First-principles data

With r²SCAN molecular dynamics, we obtain for one impact of a neutral 6.8 eV Xe atom on bare Pt(111) surface (incident angle 30° (0° = normal), undeflected path 1.00 Å from one Pt and 1.90 Å from a second, both in the top layer, sample at 0 K, depths referenced to the topmost host atom, negative outward) (remark: one trajectory, not a mean) a distance from the projectile to its nearest atom (at 1.3 fs) of 4.44 Å, a distance from the projectile to its nearest atom (at 24 fs) of 3.86 Å, a distance from the projectile to its nearest atom (at 44.4 fs) of 3.39 Å, a distance from the projectile to its nearest atom (at 64.9 fs) of 3.00 Å, a distance from the projectile to its nearest atom (at 86.4 fs) of 2.43 Å and a distance from the projectile to its nearest atom (at 107.2 fs) of 2.13 Å.
With r²SCAN molecular dynamics, we obtain for one impact of a neutral 35 eV Ar atom on clean Si(100)-p(2×2) with buckled dimers (target at 0 K, bombarded at normal incidence, line of incidence 1.79 Å from Si in the surface plane and 0.84 Å from Si 1.4 Å beneath it, depth zero at the highest host atom, negative on the vacuum side) (remark: one trajectory, not a mean) a distance from the projectile to its nearest atom (at 31.9 fs) of 1.62 Å, a distance from the projectile to its nearest atom (at 33.2 fs) of 1.64 Å, a distance from the projectile to its nearest atom (at 81.6 fs) of 2.42 Å, a distance from the projectile to its nearest atom (at 210.7 fs) of 3.03 Å, a distance from the projectile to its nearest atom (at 303.7 fs) of 3.58 Å and a distance from the projectile to its nearest atom (at 387.7 fs) of 4.18 Å.